clean Cu(100), ordered monolayer of the phosphonic acid C8H19O3P (R-PO(OH)2 → RPO3* + H2, R = octyl), 5.26 molecules per nm², 2 per cell / r2SCAN+rVV10 on rev-vdW-DF2 geometries (remark: this kind of calculation missed its lab check; such changes were mostly too negative) / change in work function on coating 0.45 eV